First-principles data

Formula & System & Method & Remark & Upper-limit log10 k (k in s⁻¹) at 300 °C with 100 Pa of N$_2$ as bath gas \\
\hline
gas-phase reaction Al(CH3CH(CH2)CH3)3 → Al(CH3CH(CH2)CH3)2 + CH3CH(CH2)CH3 & - & a collision-limit estimate on ωB97M-V//PBE0-D3(BJ) with Lindemann falloff & not checked against measurements & -9.9 \\
gas-phase reaction AlH2(CH3CH(CH3)O) → AlH3 + CH3C(CH3)O & - & transition-state theory on ωB97M-V//PBE0-D3(BJ) with Lindemann falloff & this method missed its lab check on main-group rates; the saddle lies below the separated products & 0.8 \\
the gas-phase reaction Pt(acac)2 → Pt(acac)(CH3) + CH3C(O)CHCO & acac: acetylacetonate & transition-state theory on CCSD(T)//PBE0-D3(BJ) with Lindemann falloff & the same calculation in ωB97M-V missed its lab check on main-group rates; the saddle lies below the separated products; a bond opens before this saddle, over an unknown barrier & -5.7 \\
the gas-phase reaction AlH3(N(CH3)3) → AlH2(N(CH3)3) + H & - & a collision-limit estimate on PBE0-D3(BJ) with Lindemann falloff & not checked against measurements & -14.6 \\
gas-phase reaction Sc(Me-amd)Cp2 → Sc(CH3NC(CH3)NCH2)Cp2 + H & Me-amd: N,N'-dimethylacetamidinate & a collision-limit estimate on ωB97M(2)//PBE0-D3(BJ) with Lindemann falloff & not checked against measurements & -16.5 \\
the gas-phase reaction Pt(CH3)2(CO)2 → Pt(CH3)2(CO) + CO & - & a collision-limit estimate on CCSD(T)//PBE0-D3(BJ) with Lindemann falloff & not checked against measurements & 4.2 \\
gas-phase reaction Al(N(CH3)2)2Br → Al(N(CH3)2)2 + Br & - & a collision-limit estimate on ωB97M(2)//PBE0-D3(BJ) with Lindemann falloff & not checked against measurements & -23.3 \\
gas-phase reaction WCl4 → WCl3 + Cl & - & a collision-limit estimate on ωB97M(2)//PBE0-D3(BJ) with Lindemann falloff & not checked against measurements & -17.1 \\
gas-phase reaction AlH(CH3)I → AlH(CH3) + I & - & a collision-limit estimate on ωB97M-V//PBE0-D3(BJ) with Lindemann falloff & not checked against measurements & -16.4 \\
gas-phase reaction CH3CH(CH3)NH2 → CH3CHNH2 + CH3 & - & a collision-limit estimate on ωB97M-V//PBE0-D3(BJ) with Lindemann falloff & not checked against measurements & -11.9 \\
the gas-phase reaction Ru2Cl4(CO)6 → Ru2Cl4(CO)5 + CO & - & a collision-limit estimate on ωB97M-V//PBE0-D3(BJ) with Lindemann falloff & not checked against measurements & 6.8 \\
gas-phase reaction CH3CH2CH2CH3 → CH3CH2CH2 + CH3 & - & a collision-limit estimate on ωB97M(2)//PBE0-D3(BJ) with Lindemann falloff & not checked against measurements & -15.0 \\
gas-phase reaction Ti(CH3)2Cp2 → Ti(CH3)2Cp + Cp & - & a collision-limit estimate on r2SCAN-D4//PBE0-D3(BJ) with Lindemann falloff & not checked against measurements & -6.4 \\
gas-phase reaction CH2CCCCH2 → CH2CCCCH + H & - & a collision-limit estimate on r2SCAN-D4//PBE0-D3(BJ) with Lindemann falloff & not checked against measurements & -13.0 \\
gas-phase reaction BH2N(C(CH3)(NCH(CH3)2))(CH(CH3)2) → CH3CH(CH3)NC(CH3)NC(CH3)CH3 + BH3 & - & transition-state theory on r2SCAN-D4//PBE0-D3(BJ) with Lindemann falloff & the same calculation in ωB97M-V missed its lab check on main-group rates; the saddle lies below the separated products & -3.6 \\
the gas-phase reaction CH3CH(CH3)CH(CH3)CH3 → CH3CH(CH3)CHCH3 + CH3 & - & a collision-limit estimate on PBE0-D3(BJ) with Lindemann falloff & not checked against measurements & -11.8 \\
gas-phase reaction iPr-dad → CH3CH(CH3)NCHCHNCHCH3 + CH3 & iPr-dad: 1,4-diisopropyl-1,4-diazabutadiene & a collision-limit estimate on PBE0-D3(BJ) with Lindemann falloff & not checked against measurements & -5.3 \\
gas-phase reaction SiBr4 → SiBr3 + Br & - & a collision-limit estimate on CCSD(T)//PBE0-D3(BJ) with Lindemann falloff & not checked against measurements & -17.0 \\
gas-phase reaction ScCp2Cl → ScCpCl + Cp & - & a collision-limit estimate on ωB97M-V//PBE0-D3(BJ) with Lindemann falloff & not checked against measurements; unsure, as CCSD(T) disagrees & -15.9 \\
gas-phase reaction SiF2(CH3)2 → SiF2(CH2)(CH3) + H & - & a collision-limit estimate on CCSD(T)//PBE0-D3(BJ) with Lindemann falloff & not checked against measurements & -21.4 \\
gas-phase reaction Al(CH3)2F → Al(CH3)F + CH3 & - & a collision-limit estimate on r2SCAN-D4//PBE0-D3(BJ) with Lindemann falloff & not checked against measurements & -11.5 \\
the gas-phase reaction Al(CH3CH(CH2)CH3)2(MeCp) → Al(CH3CH(CH2)CH3)(MeCp)(CH3) + CH3CHCH2 & - & transition-state theory on PBE0-D3(BJ) with Lindemann falloff & the same calculation in ωB97M-V missed its lab check on main-group rates; a bond opens before this saddle, over an unknown barrier & -2.9 \\
gas-phase reaction Al(iPr-amd)I2 → AlI2 + iPr-amd & iPr-amd: N,N'-diisopropylacetamidinate & a collision-limit estimate on PBE0-D3(BJ) with Lindemann falloff & not checked against measurements & -24.3 \\
gas-phase reaction CH3N(CH3)CH2C(CH3)O → CH3C(CH2)O + N(CH3)2 & - & a collision-limit estimate on r2SCAN-D4//PBE0-D3(BJ) with Lindemann falloff & not checked against measurements & -3.5 \\